## MgScGa (P63/mmc)
MACE-MPA-0 (machine-learned potential) results
bulk modulus: 64 GPa

## HfAuAl (P-6m2)
PET-OMat-S (machine-learned potential) results
bulk modulus: 127 GPa

## Mg2Fe3P (R-3m)
PBEsol results
remark: not the ground state
bulk modulus: 140 GPa

## Ni7Cu2 (P-62m)
EAM (force field) results
bulk modulus: 155 GPa

## Np2TaRh9 (P-3m1)
MACE-MPA-0 (machine-learned potential) results
bulk modulus: 224 GPa

## Zr3Se2 (I4/mmm)
PET-MAD-S 1.6 (machine-learned potential) results
bulk modulus: 74 GPa

## BaMgIn3 (I-4m2)
PET-OMat-S (machine-learned potential) results
bulk modulus: 35 GPa

## La2Ni4Sb2CN (C2/m)
MACE-MPA-0 (machine-learned potential) results
bulk modulus: 96 GPa

## CoRuP2 (P21/m)
MACE-MPA-0 (machine-learned potential) results
bulk modulus: 174 GPa

## Sc3Hf2Ti3N8 (C2/m)
SevenNet-0 (machine-learned potential) results
bulk modulus: 255 GPa

## Co3Cu (P-6m2)
EAM (force field) results
bulk modulus: 163 GPa

## CsSrTeF (P4/nmm)
LDA results
bulk modulus: 35 GPa

## ordered Hf0.5Zr1.5S3 (C2/m)
PBEsol results
bulk modulus: 87 GPa

## rock-salt ScS
PET-OMat-S (machine-learned potential) results
bulk modulus: 97 GPa

## Sc5InSb2Te4 (P1)
SevenNet-l3i5 (machine-learned potential) results
bulk modulus: 48 GPa

## Pd2Ag2Zn (I4/mmm)
PET-OMAD-S (machine-learned potential) results
bulk modulus: 141 GPa

## Ti2MoC3 (Pnma)
PBEsol results
bulk modulus: 300 GPa

## La4As3N (Pm-3m)
PBEsol results
bulk modulus: 78 GPa

## Sc2TaNbO8 (Immm)
PBEsol results
bulk modulus: 201 GPa

## Y2PTe (R3m)
HSE06 results
bulk modulus: 77 GPa

## Co2Pt2Ni5 (C2/m)
EAM (force field) results
bulk modulus: 198 GPa

## Al5PSb4 (Imm2)
PBEsol results
bulk modulus: 58 GPa

## ordered Cd0.6Hg0.4S0.8Se0.2 (I-4m2)
PBEsol results
bulk modulus: 59 GPa

## Hf2TaGe6 (C222)
PBEsol results
bulk modulus: 141 GPa